{"compound": "AgBi3Se5", "space_group": "C2/m", "method": "r²SCAN+rVV10", "mean Bader effective charge QB of Ag [e]": 0.39, "mean Bader effective charge QB of Bi [e]": 1.12, "mean Bader effective charge QB of Se [e]": -0.75}
{"compound": "Rh12Sn7Sr2", "space_group": "P-6", "method": "r²SCAN", "theoretical band gap Eg [eV]": 0.00}
{"compound": "AlBi3Te6", "space_group": "Cmc21", "method": "r²SCAN+rVV10 shifted to the HSE06 gap", "refractive index along the a axis at 589 nm": 5.17, "real part of the refractive index for E ∥ b at 589 nm": 5.40, "refractive index n in the crystallographic c direction at λ = 589 nm": 5.44}
{"compound": "InSb3Zn3", "space_group": "R-3", "method": "r²SCAN+rVV10", "mean ε2 over 800–2500 nm (interband only, no Drude term)": 27}
{"compound": "CuTi5", "space_group": "Cmmm", "method": "r²SCAN", "magnetic moment per atom [μB per atom]": 0.00}
{"compound": "K2Pt(H2O2)(CN)4", "space_group": "C2/c", "method": "r²SCAN", "magnitude of CQ(O) [MHz]": 17.3, "highest pure quadrupole resonance frequency of oxygen [MHz]": 4.77, "electric field gradient (EFG) Vzz at hydrogen nuclei [×10²¹ V/m²]": 3.06, "electric field gradient asymmetry η at the hydrogen nucleus": 0.23, "magnitude of CQ(H) [MHz]": 0.211, "highest pure quadrupole resonance frequency of hydrogen [MHz]": 0.171}
{"compound": "CoNiO6Y2", "space_group": "R-3", "method": "r²SCAN+U", "conduction-band effective mass [m₀]": 1.30}
{"compound": "Rb2CeY2S6", "space_group": "C2/m", "method": "r²SCAN+rVV10", "Bader volume averaged over Rb sites [Å^3]": 28.5, "Bader volume averaged over Ce sites [Å^3]": 18.4, "Bader volume averaged over Y sites [Å^3]": 14.5, "Bader volume averaged over S sites [Å^3]": 34.3}